{"formula": "GaN:(Cd–P)", "xc": "HSE06 with charge correction, and PBE+U band edges corrected to HSE06", "level above the valence edge [eV]": 1.342, "luminescence energy [eV]": 1.73}
{"formula": "Hg in GaN", "xc": "VASP (HSE06 on PBE+U geometries)", "level above the valence edge [eV]": 0.9931, "DLTS peak temperature [K]": 569, "luminescence energy [eV]": 2.06, "radiative electron capture coefficient [10⁻¹³ cm³/s]": 0.360}
{"formula": "Al18Ga18N36:(C–Si)", "xc": "VASP (PBE+U)", "level above the valence edge [eV]": 0.5826, "log10 of the hole capture coefficient [cm³/s]": -6.95, "radiative electron capture coefficient [10⁻¹³ cm³/s]": 2.55}
{"formula": "layer of Ga18In18N36 5 nm thick containing calcium impurities", "xc": "VASP (HSE06 on PBE+U geometries)", "level above the valence edge [eV]": 0.5262, "barrier to electron capture [eV]": 0.221, "log10 of the SRH lifetime [s]": -6.94}